First-principles data

Task: estimate the r²SCAN result for an O atom (neighbours Ga at 1.84 Å (which has 4 O), Zn at 1.85 Å (3 O), Zn at 1.90 Å (3 O); 2.82 Å from the defect) at an O vacancy (charge 0; the missing O was bonded to 1 In and 3 Zn; nearest metals Zn at 1.8 Å, In at 1.9 Å, Zn at 2.3 Å and Zn at 2.7 Å) in amorphous InGaZnO4 of low density (5.24 g/cm³) (remark: such values missed their lab check; a learned potential made the glass).
Answer: quadrupole coupling C_Q of ¹⁷O 5.48 MHz and field-gradient asymmetry η 0.27